{"formula": "Fe4IrAl5", "sg": "No. 123", "xc": "PBEsol+DMFT", "maximum PM-phase persistent d-shell moment [μB]": 0.616, "largest unscreened (instantaneous) d-shell local moment [μB]": 1.733, "mass enhancement factor": 1.673}
{"formula": "CrRh2Sn", "sg": "No. 123", "xc": "PBEsol+DMFT", "maximum PM-phase persistent d-shell moment [μB]": 3.757, "largest unscreened (instantaneous) d-shell local moment [μB]": 3.944}
{"formula": "Cu3FeSe4", "sg": "No. 215", "case": "Ga-for-Fe substitution, 1/4 substitution", "xc": "PBEsol+DMFT", "maximum PM-phase persistent d-shell moment [μB]": 2.237, "largest unscreened (instantaneous) d-shell local moment [μB]": 2.621}
{"formula": "SrCuCrS3", "sg": "No. 11", "case": "neutral Sr vacancy, 24 atoms/cell", "xc": "PBEsol+DMFT", "maximum PM-phase persistent d-shell moment [μB]": 3.129, "largest unscreened (instantaneous) d-shell local moment [μB]": 3.349}